DFT results

Within r2SCAN meta-GGA, an O atom (bonded to 1 In and 2 Ga; 3.35 Å from the defect) at an O vacancy holding one H (charge -1; as H on metal; the missing O was bonded to 1 In, 1 Ga and 1 Zn; nearest metals Zn at 1.9 Å, Ga at 1.9 Å, In at 2.2 Å, Ga at 3.2 Å and In at 3.7 Å) in amorphous In-Ga-Zn oxide (In:Ga:Zn = 3:2:1) (remark: not checked against measurements; a learned potential made the glass; metals trap two of the electrons, and in HSE06 such forms are almost never as stable as charge +1; without the cell's charged background, about 0.2 eV higher per unit of positive charge; with the core hole its sign may differ) is found to have an initial-state ΔBE(O 1s) vs. the O mean in the defect-free film of 0.30 eV and an initial-state O 1s core-level binding energy shift relative to the same atom in the defect-free structure of -0.21 eV.
Within r2SCAN meta-GGA, an O atom (neighbours Zn at 2.05 Å (which has 4 O), In at 2.08 Å (5 O), In at 2.13 Å (5 O), Zn at 2.21 Å (4 O); 2.48 Å from the defect) at an O vacancy (charge +2; the missing O was bonded to 2 In and 1 Zn; nearest metals Zn at 2.2 Å, In at 2.3 Å, In at 2.4 Å, Zn at 2.7 Å and In at 3.0 Å) in amorphous phase of In-Ga-Zn-O with 3:1:2 cation stoichiometry (remark: not checked against measurements; a learned potential made the glass; includes a lasting rearrangement of the glass; without the cell's charged background, about 0.2 eV higher per unit of positive charge; with the core hole its sign may differ) is found to have an initial-state ΔBE(O 1s) vs. the O mean in the defect-free film of 0.29 eV and an initial-state O 1s core-level binding energy shift relative to the same atom in the defect-free structure of 0.71 eV.
An O atom (bonded to 1 In, 1 Ga and 1 Zn; 3.71 Å from the defect) at an O vacancy with one H 2.3 Å away (charge +1; as H on metal; the missing O was bonded to 1 In, 1 Ga and 1 Zn; the metals nearest to the vacant site are In at 2.1 Å, Zn at 2.4 Å, Ga at 3.3 Å, In at 3.5 Å and Zn at 3.7 Å) in a-InGaZnO4 (low density, 5.24 g/cc) was studied in r2SCAN meta-GGA (remark: not checked against measurements; a learned potential made the glass; includes a lasting rearrangement of the glass; without the cell's charged background, about 0.2 eV higher per unit of positive charge; with the core hole its sign may differ), where its initial-state ΔBE(O 1s) vs. the O mean in the defect-free film equals 0.08 eV and its initial-state O 1s core-level binding energy shift relative to the same atom in the defect-free structure equals 0.02 eV.
Within r2SCAN meta-GGA, an O atom (bonded to 1 In, 2 Ga and 1 Zn; to 1 In and 2 Ga without the defect; 3.96 Å from the defect) at an O vacancy holding two H (charge +2; as one H on metal and a hydroxyl; the missing O was bonded to 2 Ga and 1 Zn; nearest metals Ga at 1.8 Å, Ga at 1.9 Å, Zn at 2.6 Å, Ga at 2.9 Å and Ga at 3.7 Å) in amorphous In-Ga-Zn oxide (In:Ga:Zn = 1:4:1) (remark: not checked against measurements; a learned potential made the glass; without the cell's charged background, about 0.2 eV higher per unit of positive charge; with the core hole its sign may differ) is found to have an initial-state ΔBE(O 1s) vs. the O mean in the defect-free film of 0.01 eV and an initial-state O 1s core-level binding energy shift relative to the same atom in the defect-free structure of 0.32 eV.